Calculations on the Ti$_{4}$Al$_{5}$(110) surface (I4/mmm) (18.3 Å thick) with SevenNet-0 (machine-learned potential) yield a surface energy σ of 1.63 J m-2.
Calculations on the Y$_{5}$CuIn$_{4}$(110) surface (P4/mmm) (7.4 Å thick) with HSE06 (remark: doubtful: it includes the strain energy of another functional's geometry) yield a surface energy σ of 0.97 J m-2.
With TM, we obtain for the Au$_{3}$Cu$_{2}$(001) surface (Immm) (7.5 Å thick) (remark: doubtful: it includes the strain energy of another functional's geometry) a surface energy σ of 1.48 J m-2. In the lab, Cu0.4Au0.6 (alloy) shows a mean surface energy of 0.91 J/m² (1123 K).
Calculations on the Pd$_{7}$SnGe$_{2}$(100) surface (I4/mmm) (8.0 Å thick) with PBEsol yield a surface energy σ of 1.44 J m-2.
With MACE-MPA-0 (machine-learned potential), we obtain for the PdCuAl$_{2}$(110) surface (Fm$\bar{3}$m) (6.4 Å thick) a surface energy σ of 1.05 J m-2.
With HSEsol, we obtain for the NbW$_{3}$Mo$_{6}$(100) surface (P2$_{1}$/m) (14.9 Å thick) (remark: doubtful: it includes the strain energy of another functional's geometry) a surface energy σ of 3.77 J m-2.
Calculations on the TaSiP(100) surface (P4/nmm) (8.5 Å thick) with r2SCAN+SOC yield a surface energy σ of 2.13 J m-2.
Calculations on the AgMnSe$_{2}$(11$\bar{2}$0) surface (R3m) (7.3 Å thick) with optPBE-vdW (remark: not the ground state; doubtful: it includes the strain energy of another functional's geometry) yield a surface energy σ of 0.40 J m-2.
Calculations on the (0001) surface of UPt3 (P63/mmc) (9.9 Å film) with LDA yield a surface energy σ of 1.62 J m-2.
Calculations on the Y$_{2}$Co$_{2}$Zn(100) surface (Immm) (4.0 Å thick) with PBEsol yield a surface energy σ of 1.43 J m-2.
Calculations on the (11-20) surface of SrMgZn (P-6m2) (7.2 Å film) with MACE-MPA-0 (machine-learned potential) yield a surface energy σ of 0.57 J m-2.
Calculations on the Sr$_{2}$SiO$_{4}$(010) surface (Fddd) (5.1 Å thick) with MACE-MPA-0 (machine-learned potential) yield a surface energy σ of 0.66 J m-2.
Calculations on the (110) surface of Ba2SrZn (P4mm) (8.5 Å film) with vdW-DF2 (remark: doubtful: it includes the strain energy of another functional's geometry) yield a surface energy σ of 0.32 J m-2.
Calculations on the CaAuAgIn(110) surface (F$\bar{4}$3m) (7.3 Å thick) with HSE06 (remark: doubtful: it includes the strain energy of another functional's geometry) yield a surface energy σ of 0.64 J m-2.
With LDA, we obtain for the wurtzite MgS(11$\bar{2}$0) surface (P6$_{3}$mc) (18.1 Å thick) (remark: doubtful: it includes the strain energy of another functional's geometry) a surface energy σ of 0.74 J m-2.
Calculations on the Au$_{2}$Zn$_{2}$In(100) surface (P4/mbm) (11.7 Å thick) with PBEsol yield a surface energy σ of 0.86 J m-2.
With r²SCAN, we obtain for the YSi$_{2}$(10$\bar{1}$1) surface (P6/mmm) (10.4 Å thick) a surface energy σ of 0.62 J m-2.
With r2SCAN+SOC, we obtain for the TlInF$_{3}$(110) surface (C2/m) (4.2 Å thick) (remark: doubtful: it includes the strain energy of another functional's geometry) a surface energy σ of 0.24 J m-2.
Calculations on the (110) surface of FeRhCoGa (F-43m) (6.2 Å film) with optPBE-vdW (remark: doubtful: it includes the strain energy of another functional's geometry) yield a surface energy σ of 1.88 J m-2.
With SOGGA, we obtain for the ordered Rb$_{0.5}$K$_{0.5}$N$_{2}$(010) surface (C2/m) (4.4 Å thick) (remark: doubtful: it includes the strain energy of another functional's geometry) a surface energy σ of 0.27 J m-2.
Calculations on the Ca$_{2}$LaSbO$_{6}$(001) surface (P2$_{1}$/c) (12.3 Å thick) with PBEsol+D3 (remark: doubtful: it includes the strain energy of another functional's geometry) yield a surface energy σ of 1.70 J m-2.
With r²SCAN, we obtain for the (0001) surface of Au2Zn3 (P-3m1) (10.6 Å film) a surface energy σ of 1.03 J m-2.
With r²SCAN, we obtain for the Mg$_{3}$YCu$_{3}$(0001) surface (P6$_{3}$/m) (8.7 Å thick) a surface energy σ of 1.05 J m-2.
With r2SCAN+rVV10, we obtain for the Co$_{2}$V$_{2}$O$_{7}$(010) surface (C2/m) (12.7 Å thick) a surface energy σ of 0.83 J m-2.
With SevenNet-l3i5 (machine-learned potential), we obtain for the CaRh$_{2}$GaSi(100) surface (I4mm) (4.1 Å thick) a surface energy σ of 1.34 J m-2.
Calculations on the Sc$_{2}$Au$_{2}$Zn$_{3}$(100) surface (C2/m) (13.2 Å thick) with PET-OMAD-S (machine-learned potential) yield a surface energy σ of 1.34 J m-2.
With SevenNet-0 (machine-learned potential), we obtain for the MgZn$_{2}$SSe$_{2}$(100) surface (I$\bar{4}$m2) (4.0 Å thick) a surface energy σ of 0.30 J m-2.
Calculations on the (11-20) surface of Ba2NH (P-3m1) (3.9 Å film) with r²SCAN yield a surface energy σ of 0.36 J m-2.
Calculations on the Ti$_{2}$Mo$_{2}$N$_{3}$(100) surface (I4/mmm) (6.3 Å thick) with PBEsol yield a surface energy σ of 1.94 J m-2.
Calculations on the GaAl$_{2}$PSb$_{2}$(010) surface (Cm) (8.4 Å thick) with r2SCAN+D3(BJ)-ATM yield a surface energy σ of 0.77 J m-2.
Calculations on the Ba$_{3}$Rh(100) surface (Cmcm) (10.6 Å thick) with AM05 (remark: doubtful: it includes the strain energy of another functional's geometry) yield a surface energy σ of 0.78 J m-2.
With HSE06, we obtain for the Pd$_{5}$Ag$_{3}$(110) surface (Fmmm) (9.1 Å thick) (remark: doubtful: it includes the strain energy of another functional's geometry) a surface energy σ of 1.08 J m-2.